Calculations on GaAl₃P₃As [R3m, #160] (+1.2% uniaxial strain along [0001]) with GFN1-xTB (tight binding) yield a strain energy of 1.089 meV atom⁻¹ and a uniaxial stress σ (positive in tension) of 1.368 GPa.
Calculations on TiO₂(B) [C2/m, #12] (+1% uniaxial strain along [010]) with PET-OMAD-S (machine-learned potential) yield a strain energy of 0.790 meV atom⁻¹ and a uniaxial stress σ (positive in tension) of 2.179 GPa.
With GFN1-xTB (tight binding), we obtain for beta-Ga2O3 [C2/m] (-1% biaxial strain in the (100) plane) a strain energy of 1.114 meV atom⁻¹ and an average in-plane stress (σ_xx + σ_yy)/2 (tensile > 0) of -1.504 GPa.
With PBE+D4, we obtain for ordered InP₀.₈As₀.₂ [Imm2, #44] (+1.5% uniaxial strain along [010]) a strain energy of 1.492 meV atom⁻¹ and a uniaxial stress σ (positive in tension) of 1.187 GPa.
Calculations on a sheet of MoO₂ (+1% biaxial strain in its plane) with PBEsol yield a strain energy of 4.680 meV atom⁻¹ and a mean in-plane stress (σ_xx + σ_yy)/2 (negative in compression) of 3.253 N/m.
Calculations on WMoS₂Se₂ [P6̄m2, #187] (+3% biaxial strain in the (0001) plane) with PET-OMat-S+D3(BJ) (machine-learned potential) yield a strain energy of 24.60 meV atom⁻¹ and an average in-plane stress (σ_xx + σ_yy)/2 (tensile > 0) of 6.793 GPa.
Calculations on Ge2SbPO [Cm] (-1.5% biaxial strain in the (100) plane) with PBEsol yield a strain energy of 3.891 meV atom⁻¹ and an average in-plane stress (σ_xx + σ_yy)/2 (tensile > 0) of -1.916 GPa.
Calculations on MgCd₂ZnTe₄ [Cm, #8] (+4.5% shear strain between [100] and [010]) with MACE-MPA-0+D3(BJ) (machine-learned potential) yield a strain energy of 1.738 meV atom⁻¹ and a τ_shear of 0.380 GPa.